DFT results

According to r²SCAN, PtZn2Ag2 [Cm, no. 8] has a mean bond length between the Zn site and its 12 nearest neighbours of 2.839 angstrom.
According to PBEsol, TlInZn2Bi2 [Cm, no. 8] has a mean bond length between the Zn site and its 12 nearest neighbours of 3.350 angstrom.